Calculations on adsorbed WCl6 on the hydroxylated (-111) surface of monoclinic ZrO2, with 4.5 bridging OH groups per nm² (associative (non-dissociative) adsorption at 0.75 nm⁻²) with r²SCAN+rVV10 (remark: at best metastable, as a reacted form is lower in r2SCAN+rVV10; a bond of the surface opens) yield a shortest Cl_ads–Zr_surf bond distance of 2.68 angstrom, a shortest W_ads–O_surf bond distance of 1.77 angstrom, a shortest H···Cl hydrogen-bond distance (surface O-H donor) of 2.07 angstrom and a maximum adsorption-induced W–Cl bond length change of 0.334 angstrom.